Task: estimate the PBEsol result for Bi4P4Te3S (space group Pm).
Answer: formation energy 0.02 eV per atom

Q: What does SOGGA give for Pd6Cu6In2Sn (space group C2/m) (remark: doubtful: it includes the strain energy of another functional's geometry)?
A: The formation energy is -0.26 eV per atom.

Q: What does r2SCAN+rVV10 give for Sc4Ni4Ga3Si (space group P2/m, no. 10) (remark: doubtful: it includes the strain energy of another functional's geometry)?
A: The formation energy is -0.69 eV per atom.

Task: estimate the r2SCAN result for ZrPd5Ag2 (space group I4/mmm).
Answer: formation energy -0.48 eV per atom

Task: estimate the PBEsol result for RhAs2 (space group P2_1/c, no. 14).
Answer: formation energy -0.52 eV per atom

Task: estimate the MACE-MPA-0 (machine-learned potential) result for MnFeCo3NiPd2 (space group C2/m, no. 12).
Answer: formation energy 0.01 eV per atom

Q: What does r2SCAN+rVV10 give for a nanosheet of Cu2Te (space group Cmcm, no. 63) (1 layer)?
A: The formation energy is 0.10 eV per atom.

Task: estimate the revTPSS result for Cs2AgAuTe2 (space group P-6m2, no. 187) (remark: doubtful: it includes the strain energy of another functional's geometry).
Answer: formation energy -0.60 eV per atom

Task: estimate the r2SCAN result for RuCo2Ni (space group P-6m2, no. 187).
Answer: formation energy 0.14 eV per atom

Task: estimate the HSE06 result for PtIn2 (space group Fm-3m, no. 225) (remark: doubtful: it includes the strain energy of another functional's geometry).
Answer: formation energy -0.63 eV per atom

Task: estimate the LDA result for Lu4SeS3 (space group Pm-3m, no. 221) (remark: doubtful: it includes the strain energy of another functional's geometry).
Answer: formation energy -1.95 eV per atom

Task: estimate the PBEsol result for BaSrIn4P4 (space group P2/m, no. 10).
Answer: formation energy -0.60 eV per atom